DFT results

| Compound | Space group | System | Method | Remark | Result |
|---|---|---|---|---|---|
| isolated neutral B–Si diatomic system | - | lowest-lying state found, taken as positive with the positive pole at Si | scalar-relativistic r2SCAN | - | dipole moment at R = 0.07 Å 4.45 D; dipole moment at R = 0.1 Å 5.58 D; dipole moment at R = 0.125 Å 5.60 D; dipole moment at R = 0.15 Å 2.45 D; dipole moment at R = 0.2 Å -1.49 D; dipole moment at R = 0.25 Å -0.04 D |
| Ge in place of one Al atom 1.1 Å below the Al-terminated Al3Ta(110) surface | - | - | RPBE on rescaled rev-vdW-DF2 geometries | the same calculation in rev-vdW-DF2 missed its lab check on pure metals | Ge-for-Al substitution energy vs. solid germanium and aluminum 0.28 eV; segregation energy E_seg with respect to the same type of site at a depth of 4.0 Å (negative if this site is favoured) -0.19 eV |
| gas-phase reaction MoH2Cp2 + HOSiH2OSiH2OH → MoH(OSiH2OSiH2OH)Cp2 + H2 | - | path: proton relay through the neighboring OH; second reactant: a molecular model of a pair of neighbouring silanols; surface modeled: silica | r2SCAN-D4//ωB97X-D3(BJ) | not checked against measurements; the direct proton transfer may be lower | singlet TS enthalpy relative to isolated reactants (T = 298 K) 140.0 kJ/mol |
| amorphous MoO3 surface bearing 4.1 OH groups per square nanometer, a model of the native oxide on Mo metal | - | ethanol adsorbed, 1.46 nm² supercell | r2SCAN+rVV10 | one patch of a glass that a learned potential made | Δμ_z of the cell on adsorption, with z along the outward normal and positive meaning positive end outward 0.43 e Å; zero-point vibrational energy correction to E_ads 0.07 eV; harmonic ΔS of adsorption at 250 °C and 1 bar -168 J/(mol K) |
| free-standing (001) slab of monoclinic (P21/c) Hf0.5Zr0.5O2 with 5 cation layers | - | alternately stacked hafnium and zirconium planes, uncoated | r2SCAN+rVV10 | the same calculation in HSE06 missed its lab check; the k-mesh can miss a band edge | ionisation energy I from bulk E_v at the face with higher E_vac 7.72 eV; ionization energy from the bulk VBM at the surface with the lower vacuum level 7.66 eV |
| amorphous In-Ga-Zn-O (In:Ga:Zn = 2:1:2) | - | O atom (neighbours Ga at 1.86 Å (which has 5 O), Ga at 1.91 Å (5 O), In at 2.15 Å (5 O)), defect-free, melt-quenched sample 1 | r2SCAN | not checked against measurements; a learned potential made the glass | O 1s XPS binding energy shift (initial-state approximation) referenced to the mean of all O sites in the defect-free film -0.39 eV |
| polar Pca2₁ Hf0.5Zr0.5O2 containing Cd on 9.38% of cation sites together with compensating O-site vacancies on 4.69% of O sites | - | no applied stress, one quasirandom Zr15Hf14Cd3O61 supercell, lowest-energy route found for polarity inversion of 32 f.u., path unconstrained | r2SCAN+rVV10 | not checked against measurements; the polar phase is strongly distorted; a more distorted form of the stress-free polar phase is lower; the saddle is unconfirmed | barrier height for polarization switching 77.9 meV per formula unit |
| the gas-phase dissociation ZnEt(NCO)⁺ → Zn(NCO)⁺ + C2H5 | - | - | ωB97M-V//ωB97X-D3(BJ) | not checked against measurements | ΔE_diss(0 K) 2.31 eV |
| beta-Si3N4 | - | C at the Si position adjacent to a vacancy on the N sublattice (C_Si–V_N), minimum-energy configuration at every charge state | DD-r2SCAN | not checked against measurements | ε(3+/+) − E_v 1.28 eV; dε(+3/+1)/dP, referenced to the VBM -26 meV/GPa; d(E_C − E_T)/dp, +3/+1 level 40 meV/GPa |
| Hf0.5Zr0.5O2 in space group Pca2₁ (No. 29) | - | (111) layer under equibiaxial strain of +1%, one Hf16Zr16O64 special quasi-random cell, domain-wall-free polarization reversal through the tetragonal phase | r2SCAN+rVV10 | - | average anion displacement during polarization switching, measured against the cations 0.556 Å; Z* of an anion averaged over its travel -1.95 e |
| interstitial oxygen in amorphous indium zinc oxide (In:Zn = 1:1) | - | at a site where it rests at charge 0 as a peroxide ion, with O bonded to Zn at 2.01 Å, Zn at 2.09 Å, In at 2.22 Å, and O bonded to In at 2.15 Å, In at 2.46 Å, Fermi level at the conduction band minimum, against ½O2 | HISS | a learned potential made the glass; not checked against measurements, and a related check on crystals missed; one site in one model | formation energy in charge state 0 0.56 eV; formation energy in charge state -2 -1.86 eV |
| Ru | No. 194 | O adatom on the (0001) surface, close-packed B step with a triangular microfacet, on unreconstructed stepped (01-19) with terraces averaging 10.5 Å wide between alternating A- and B-type steps, one O every 8.1 Å along the step | r2SCAN+rVV10 on rescaled PBEsol geometries | not checked against measurements | energetic preference for the best step site over the best terrace site (positive for accumulation at steps) 0.08 eV; change in step energy per unit length on moving O from the terrace to the step -10 meV/Å; log10 of the step-to-terrace site occupancy ratio (most stable site of each, dilute Boltzmann estimate at 25 °C) 1.3; log10 of the step-to-terrace site occupancy ratio (most stable site of each, dilute Boltzmann estimate at 200 °C) 0.8; log10 of the step-to-terrace site occupancy ratio (most stable site of each, dilute Boltzmann estimate at 400 °C) 0.6 |
| cleavage of the SnBr2–H bond in gas-phase SnHBr2 | - | - | r2SCAN-D4//ωB97X-D3(BJ) | not checked against measurements | BDE(0 K) 1.18 eV |
| amorphous InGaZnO4 | - | Ga atom (bonded to 4 O; 2.42 Å from the defect) at interstitial H (charge +1; as a hydroxyl; nearest metals Zn at 2.3 Å, Ga at 2.4 Å, Zn at 2.8 Å, In at 3.0 Å and Ga at 3.1 Å) | r2SCAN | not checked against measurements; a learned potential made the glass; the structure isn't a minimum in HSE06; includes a lasting rearrangement of the glass; without the cell's charged background, about 0.2 eV higher per unit of positive charge; with the core hole its sign may differ | Ga 1s XPS binding energy shift (initial-state approximation) referenced to the mean of all Ga sites in the defect-free film 0.10 eV; Ga 1s binding energy shift without final-state effects, relative to the same atom in the absence of the defect 0.36 eV |
| polar orthorhombic (Pca21) HfO2 with Ta on 3.12% of the cation sites and N on 1.56% of the anion sites | - | stress-free, one quasi-random Hf31TaO63N cell | r2SCAN+rVV10 | - | mass density ρ 10.576 g/cm3; effective frequency of the polar phonons 312 1/cm |
| thermally activated (plasma-free) ALD of MoSi2 on tetragonal MoSi2(112) with Si termination, exposures in the order MoF6, SiH4, H2 | - | doses: 10 Pa for 2 s then 100 Pa for 10 s then 100 Pa for 10 s, with 5 s purges | a mean-field microkinetic model on optB88-vdW//rev-vdW-DF2 (worse than guessing on published processes) | this model missed its lab check; some by-products' volatility is assumed; saturation is unsure, as dense layers rebuild the surface; a dose's limit may be the assumed depth at some temperatures | minimum temperature of the ALD window, scanned from 50 to 400 °C 325 °C; upper bound of the ALD temperature window, 50–400 °C scan 400 °C |